| formula | symmetry | case | method | result |
|---|---|---|---|---|
| GeO | Pca21 | at 300 K | r2SCAN+rVV10 | lattice thermal conductivity along the a axis within a single 100 nm grain 6.2 W/m·K; single-grain lattice thermal conductivity κl (b axis, 100 nm grain) 1.7 W/m·K; lattice thermal conductivity along the c axis within a single 100 nm grain 12 W/m·K |
| ordered In0.5Al0.5F3 | R-3, rhombohedral | - | r2SCAN | specific heat at constant volume at 298 K 0.619 J/(g K) |
| FeGa2(PO4)3 | C2, monoclinic | - | r2SCAN+U | mean onsite force constant of the iron atoms 365 N/m; mean onsite force constant of the gallium atoms 393 N/m; mean onsite force constant of the phosphorus atoms 1019 N/m; mean onsite force constant of the oxygen atoms 376 N/m |
| BaMg(CO3)2 | R-3m, rhombohedral | holes | HSE06 with spin–orbit coupling | Seebeck coefficient at 600 K and a carrier concentration of 1e+18 cm⁻³ 688 μV/K; Seebeck coefficient at 600 K and a carrier concentration of 1e+19 cm⁻³ 490 μV/K; Seebeck coefficient at 600 K and a carrier concentration of 1e+20 cm⁻³ 295 μV/K; Seebeck coefficient at 600 K and a carrier concentration of 1e+21 cm⁻³ 120 μV/K |
| Zn2Pt3O8 | C2/m, monoclinic | - | r2SCAN | frequency ω of the strongest infrared-active mode 509 cm⁻¹; band strength A of the most intense IR absorption 1304 km/mol; IR intensity summed over all modes 6333 km/mol; highest infrared-active longitudinal optical mode frequency 699 cm⁻¹ |
| Sc2Se2S | C2/m, monoclinic | - | HSE06 with spin–orbit coupling | undoped Seebeck coefficient α at 900 K (scattering rate ∝ DOS) 176 μV/K |
| Sc5AsSe4 | Immm, orthorhombic | Sc 2p XPS peak, reference: scandium, in space group 194 | r2SCAN | XPS binding energy referenced to EF 399.26 eV; core-level shift 0.96 eV; initial-state contribution to the core-level shift 1.33 eV; core-hole screening contribution to the binding energy shift -0.37 eV |
| rhombohedral BaTiO3 | R3m, rhombohedral | for T = 600 K | r2SCAN | upper cut-off frequency enclosing 50% of the integrated spectral thermal conductivity κ(ω) 75 cm⁻¹; upper cut-off frequency enclosing 90% of the integrated spectral thermal conductivity κ(ω) 358 cm⁻¹ |